{"compound": "Ti₂MnIr₂NiAl₂", "space_group": "P4̄m2", "system": "V_Ir[0] (site 1 of 2), supercell of 32 atoms", "method": "PBEsol", "average outward displacement of the defect's nearest neighbors [Å]": -0.111, "largest host-atom relaxation distance [Å]": 0.164}
{"compound": "Ta2NbCN2", "space_group": "Cm", "system": "neutral Ta vacancy (site 3 of 4), 36-atom cell", "method": "r²SCAN", "average outward displacement of the defect's nearest neighbors [Å]": 0.157, "largest host-atom relaxation distance [Å]": 0.198}
{"compound": "Y₃Fe₂B₂N₃", "space_group": "I4/mmm", "system": "V_B[0], supercell of 50 atoms", "method": "r²SCAN", "average outward displacement of the defect's nearest neighbors [Å]": -0.081, "largest host-atom relaxation distance [Å]": 0.081}
{"compound": "Hf₃TiC₂N₂", "space_group": "C2/m", "system": "V_Hf[0] (site 3 of 4), supercell of 48 atoms", "method": "r²SCAN", "average outward displacement of the defect's nearest neighbors [Å]": 0.135, "largest host-atom relaxation distance [Å]": 0.157}
{"compound": "PtNi₂Cu₃", "space_group": "Cm", "system": "Ni_Pt[0], supercell of 36 atoms", "method": "PBEsol", "average outward displacement of the defect's nearest neighbors [Å]": -0.040, "largest host-atom relaxation distance [Å]": 0.051}
{"compound": "Ca₂RhIr₃Sn₄", "space_group": "P4̄m2", "system": "V_Ir[0] (4-fold site), supercell of 30 atoms", "method": "r²SCAN", "average outward displacement of the defect's nearest neighbors [Å]": -0.197, "largest host-atom relaxation distance [Å]": 0.203}
{"compound": "K2Hg2AsSb", "space_group": "P3m1", "system": "neutral As-on-Sb antisite, 24-atom cell", "method": "PBEsol", "average outward displacement of the defect's nearest neighbors [Å]": -0.121, "largest host-atom relaxation distance [Å]": 0.145}
{"compound": "Pt₁₁Al₅", "space_group": "P2/m", "system": "V_Pt[0] (site 5 of 7), supercell of 32 atoms", "method": "r²SCAN", "average outward displacement of the defect's nearest neighbors [Å]": -0.056, "largest host-atom relaxation distance [Å]": 0.180}
{"compound": "Cd₇HgSe₈", "space_group": "P3m1", "system": "V_Se[0] (site 6 of 8), supercell of 48 atoms", "method": "r²SCAN", "average outward displacement of the defect's nearest neighbors [Å]": -0.478, "largest host-atom relaxation distance [Å]": 0.851}
{"compound": "GaAl₃N₂As₂", "space_group": "Pm", "system": "Al_Ga[0], supercell of 32 atoms", "method": "r²SCAN", "average outward displacement of the defect's nearest neighbors [Å]": -0.053, "largest host-atom relaxation distance [Å]": 0.054}
{"compound": "Y₆RuI₁₀", "space_group": "P1̄", "system": "Ru_I[0] (site 2 of 5), supercell of 34 atoms", "method": "r²SCAN", "average outward displacement of the defect's nearest neighbors [Å]": -0.018, "largest host-atom relaxation distance [Å]": 0.423}
{"compound": "PdCuSn4", "space_group": "Fmmm", "system": "neutral Cu-on-Sn antisite, 24-atom cell", "method": "r²SCAN", "average outward displacement of the defect's nearest neighbors [Å]": -0.101, "largest host-atom relaxation distance [Å]": 0.320}
{"compound": "LiScNiSi", "space_group": "F-43m", "system": "neutral Li-on-Si antisite, 32-atom cell", "method": "r²SCAN", "average outward displacement of the defect's nearest neighbors [Å]": 0.058, "largest host-atom relaxation distance [Å]": 0.097}
{"compound": "SrAgIn₂", "space_group": "Cmcm", "system": "In_Sr[0], supercell of 32 atoms", "method": "r²SCAN", "average outward displacement of the defect's nearest neighbors [Å]": -0.048, "largest host-atom relaxation distance [Å]": 0.175}
{"compound": "Y₅Sc₃As₈", "space_group": "R3̄m", "system": "V_Y[0] (site 1 of 3), supercell of 32 atoms", "method": "r²SCAN", "average outward displacement of the defect's nearest neighbors [Å]": -0.037, "largest host-atom relaxation distance [Å]": 0.079}
{"compound": "InAl₃AsSb₃", "space_group": "P1", "system": "V_Al[0] (site 3 of 3), supercell of 32 atoms", "method": "r²SCAN", "average outward displacement of the defect's nearest neighbors [Å]": -0.170, "largest host-atom relaxation distance [Å]": 0.303}
{"compound": "Ru₂CoPtAl₄", "space_group": "Cmmm", "system": "Al_Ru[0], supercell of 32 atoms", "method": "r²SCAN", "remark": "doubtful: the result may have an error that comes from the set-up or the analysis", "average outward displacement of the defect's nearest neighbors [Å]": 0.030}
{"compound": "In₄GaAl₂As₇", "space_group": "R3m", "system": "Ga_In[0] (site 4 of 4), supercell of 42 atoms", "method": "r²SCAN", "average outward displacement of the defect's nearest neighbors [Å]": -0.142, "largest host-atom relaxation distance [Å]": 0.169}
{"compound": "Y₄Au₃Al", "space_group": "Pmm2", "system": "V_Al[0], supercell of 32 atoms", "method": "r²SCAN", "average outward displacement of the defect's nearest neighbors [Å]": -0.041, "largest host-atom relaxation distance [Å]": 0.151}
{"compound": "Zr₂Ge₃SiN₈", "space_group": "Imm2", "system": "V_Zr[0], supercell of 28 atoms", "method": "r²SCAN", "average outward displacement of the defect's nearest neighbors [Å]": 0.010, "largest host-atom relaxation distance [Å]": 0.347}
{"compound": "Pd₂Te₃Se", "space_group": "P2₁", "system": "V_Pd[0] (next to 2 Se and 4 Te), supercell of 24 atoms", "method": "r²SCAN+rVV10", "average outward displacement of the defect's nearest neighbors [Å]": 0.034, "largest host-atom relaxation distance [Å]": 0.145}
{"compound": "Ga₃Al₂P₂As₃", "space_group": "Cm", "system": "Al_As[0] (next to 3 Al and 1 Ga), supercell of 30 atoms", "method": "r²SCAN", "average outward displacement of the defect's nearest neighbors [Å]": 0.098, "largest host-atom relaxation distance [Å]": 0.152}
{"compound": "In₃PAsSb", "space_group": "P4̄m2", "system": "P_As[0], supercell of 24 atoms", "method": "r²SCAN", "average outward displacement of the defect's nearest neighbors [Å]": -0.059, "largest host-atom relaxation distance [Å]": 0.067}
{"compound": "Ag3Zn4Al2", "space_group": "C2/m", "system": "neutral Zn vacancy (next to 6 Ag, 2 Al and 4 Zn), 36-atom cell", "method": "r²SCAN", "average outward displacement of the defect's nearest neighbors [Å]": -0.019, "largest host-atom relaxation distance [Å]": 0.096}
{"compound": "YCuSe₂", "space_group": "P3m1", "system": "V_Cu[0], supercell of 36 atoms", "method": "r²SCAN", "average outward displacement of the defect's nearest neighbors [Å]": 0.027, "largest host-atom relaxation distance [Å]": 0.051}
{"compound": "GaBPSb", "space_group": "Cm", "system": "V_Sb[0] (site 2 of 3), supercell of 24 atoms", "method": "r²SCAN", "average outward displacement of the defect's nearest neighbors [Å]": -0.080, "largest host-atom relaxation distance [Å]": 0.612}
{"compound": "CaPdGa₁₁", "space_group": "P1̄", "system": "V_Ga[0] (12-fold site), supercell of 26 atoms", "method": "r²SCAN", "average outward displacement of the defect's nearest neighbors [Å]": -0.141, "largest host-atom relaxation distance [Å]": 0.546}
{"compound": "Ti₃IrCo₂", "space_group": "P4/mmm", "system": "V_Ti[0] (13-fold site), supercell of 24 atoms", "method": "PBEsol", "average outward displacement of the defect's nearest neighbors [Å]": -0.021, "largest host-atom relaxation distance [Å]": 0.112}
{"compound": "Ca₂SnBiO₆", "space_group": "R3", "system": "Bi_Ca[0] (site 2 of 2), supercell of 30 atoms", "method": "r²SCAN", "average outward displacement of the defect's nearest neighbors [Å]": -0.040, "largest host-atom relaxation distance [Å]": 0.333}
{"compound": "In₆P₂As₃Sb", "space_group": "P4̄m2", "system": "In_As[0] (site 2 of 2), supercell of 24 atoms", "method": "r²SCAN", "average outward displacement of the defect's nearest neighbors [Å]": 0.135, "largest host-atom relaxation distance [Å]": 0.163}
{"compound": "Ti₂Mn₂Ir₂AlGe", "space_group": "P4̄m2", "system": "V_Ti[0] (site 2 of 2), supercell of 32 atoms", "method": "r²SCAN", "average outward displacement of the defect's nearest neighbors [Å]": -0.302, "largest host-atom relaxation distance [Å]": 0.619}
{"compound": "SrNiSi", "space_group": "P4/nmm", "system": "V_Ni[0], supercell of 24 atoms", "method": "r²SCAN", "average outward displacement of the defect's nearest neighbors [Å]": -0.309, "largest host-atom relaxation distance [Å]": 0.347}